Simulation summary

- tetragonal GaAl2PAs2 [I-4m2]: vdW-DF3-opt1 V/N 22 Å³/atom
- monoclinic AgPO3 [C2/m]: mBJ directionally averaged hole effective mass (harmonic mean) 1.409 m_e